Simulation summary

* P_Ni at the coincidence interface of Pnma NiSi(010) with a graphene bilayer, substituting for Ni 1.3 Å from the interface plane, one solute atom per 1.13 nm², matched at 4:21 surface cells, rotated by 12.6°, graphene strained by 2.4% and 1%: r2SCAN+rVV10 (remark: not checked against measurements; an idealized interface, with no sites tried inside the graphene) impurity segregation energy with respect to a substitutional lattice site in bulk NiSi (negative if bound) -2.42 eV
* MnP-type NiSi with Ru substituted on Ni sites at the (011) twin boundary, solute swapped for a Ni atom 3.1 Å from the plane of the boundary, one per 0.66 nm² of boundary area: r²SCAN (remark: not checked against measurements) impurity segregation energy with respect to a substitutional lattice site in bulk NiSi (negative if bound) 0.02 eV